Calculated properties

As measured, KF (Fm-3m) has an ionisation energy of 10.44 eV (photoelectric threshold). Within HSE06, the (001) B1 KF surface (10.6 Å film) is found to have an ionization energy of 7.55 eV.

the (010) Pb5 S1 Se2 Te2 surface (R3m, rhombohedral) (8.8 Å film) was studied in PBE, where its ionization energy equals 4.71 eV.

the (001) pyrite-type PtP2 surface (5.7 Å film) was studied in HSE06, where its ionization energy equals 5.82 eV.

The (100) surface of HfTiO4 (C2/m) (10.1 Å film) was studied in PBEsol, where its ionization energy equals 5.99 eV.